DFT results

| compound | symmetry | theory | magnetic moment per atom [μB per atom] |
|---|---|---|---|
| HfTa2C3 | P-3m1 | DFT (r2SCAN) | 0.00 |